crystal & symmetry & case & functional & remark & result \\
\hline
ordered Hf0.5Zr0.5V2 & F-43m & neutral point defect Va_{Hf}, 24-atom supercell & mBEEF & - & density of states within about 0.4 eV of the Fermi level 1.352 states/eV per atom \\
SnSbAs2 & R3m & - & optB86b-vdW & doubtful: the average over energy may be far from the value at the Fermi level itself, and can even change the other way & density of states within about 0.4 eV of the Fermi level 0.420 states/eV per atom \\
Co2HfSiGe & Cmcm & - & GGA-PBEsol & doubtful: it relaxed to a cell whose proportions differ from the given one's by over 8% & density of states within about 0.4 eV of the Fermi level 0.616 states/eV per atom; energy of mixing from Co2HfSi2 and Co2HfGe2 in the I4/mmm structure 0.870 meV/atom \\
GaAlNP & P-4m2 & - & r2SCAN+rVV10 & doubtful: the average over energy may be far from the value at the Fermi level itself, and can even change the other way & density of states within about 0.4 eV of the Fermi level 0.079 states/eV per atom \\